formula, space group, case, theory, remark, result
α-silicon nitride, -, "S(N) center, Wyckoff 6c, x = 0.0, y = 0.69, z = 0.04", r2SCAN with HSE06 band edges, -, "PL FWHM (300 K, hole capture, initial charge -1) 0.83 eV"
orthorhombic Rb3AuGe4, "Pmmn, No. 59", "H(i) center, growth conditions most conducive to defect formation", r2SCAN with HSE06 band edges, further charges may be stable, defect formation energy at mid-gap 1.33 eV